Computed values

monoclinic Lu2O3 [C2/m], (100) facet, 4.5 Å thick film
functional: DFT-HSE06
calculated direct gap E_g,dir: 4.119 eV
expt.: bulk Lu2O3 (cubic, Ia-3): band gap 5.8 eV